At the r2SCAN+rVV10 level, zinc blende AlN with Mg on 25% of the cation sites and V on 12.5% of the cation sites (stress-free, one quasi-random Al30Mg12V6N48 cell) (remark: not checked against measurements) shows an energy difference from the wurtzite phase, E − E_wurtzite of 62.8 meV per formula unit.